{"compound": "Tc2CaBaO6", "space_group": "P-62c", "method": "r²SCAN", "volume [Å³/atom]": 13.1}
{"compound": "MoS2", "space_group": "C2/m", "method": "r²SCAN+rVV10", "density [g/cm³]": 4.91, "energy above competing phases [meV/atom]": 181, "cohesive energy [eV/atom]": 4.86, "states at Fermi level [per eV per atom]": 0.35, "measured": "MoS2 (P63/mmc): cohesive energy 5.13 eV per atom (heats of formation); MoS2 (hexagonal, molybdenite, P63/mmc): density 5.06 g/cm³ (288 K)"}
{"compound": "Pb2BO3Br", "space_group": "P321", "method": "HSE06", "volume [Å³/atom]": 21.2}
{"compound": "CeBaN2", "space_group": "P63/mmc", "method": "r²SCAN", "density [g/cm³]": 6.88, "energy above competing phases [meV/atom]": -102, "cohesive energy [eV/atom]": 5.17}
{"compound": "Al2Fe3Ag5S10", "space_group": "Pm", "system": "anion: S", "method": "r²SCAN", "energy of hydrolysis to H2S [eV per H₂O]": -1.06}
{"compound": "Mo2PrCsO8", "space_group": "Pccm", "method": "HSE06", "formation energy [eV/atom]": -2.44}
{"compound": "GaNiNb", "space_group": "Cmcm", "method": "r²SCAN", "volume [Å³/atom]": 13.9}
{"compound": "CdKAs", "space_group": "P4/nmm", "method": "DD-RSH-CAM with spin-orbit coupling", "computed excess of the least direct gap over the band gap by DD-RSH-CAM [eV]": 0.02}